First-principles data

r2SCAN+rVV10 predicts that Sr2AgAuBi2 (space group P3m1) has an imaginary part of the dielectric constant due to interband transitions at 3 eV of 12 and an imaginary part of the dielectric constant due to interband transitions at 5 eV of 6.3.
r2SCAN meta-GGA gives Hf2NiPd (space group C2/m) an imaginary part of the dielectric constant due to interband transitions at 0.5 eV of 73, an imaginary part of the dielectric constant due to interband transitions at 0.75 eV of 64, an imaginary part of the dielectric constant due to interband transitions at 1 eV of 44, an imaginary part of the dielectric constant due to interband transitions at 1.25 eV of 31, an imaginary part of the dielectric constant due to interband transitions at 1.5 eV of 25 and an imaginary part of the dielectric constant due to interband transitions at 2 eV of 19.
r2SCAN meta-GGA predicts that ZrCo2Cu (space group P4/mmm) has an imaginary part of the dielectric constant due to interband transitions at 3 eV of 29 and an imaginary part of the dielectric constant due to interband transitions at 5 eV of 8.9.
r2SCAN meta-GGA predicts that Sc7Ru3 (space group C2/m) has an imaginary part of the dielectric constant due to interband transitions at 0.5 eV of 54, an imaginary part of the dielectric constant due to interband transitions at 0.75 eV of 34, an imaginary part of the dielectric constant due to interband transitions at 1 eV of 26, an imaginary part of the dielectric constant due to interband transitions at 1.25 eV of 27, an imaginary part of the dielectric constant due to interband transitions at 1.5 eV of 29 and an imaginary part of the dielectric constant due to interband transitions at 2 eV of 28.